Calculated properties

Task: estimate the DFT-PBE result for K2MoCl3Br3 [R3m].
Answer: E_form -1.3 eV atom⁻¹